Computed values

- rhombohedral CHf4N3 (#166), B-for-N substitution (BN) (site 1 of 2), 1 in 12: DFT (PBEsol) substitution energy 2.6 eV
- HfTiO4 (P21/m), N substituting for O (next to 1 Ti), 1 in 32: DFT (r2SCAN) (remark: doubtful: it includes the strain energy of another functional's geometry) substitution energy 5.2 eV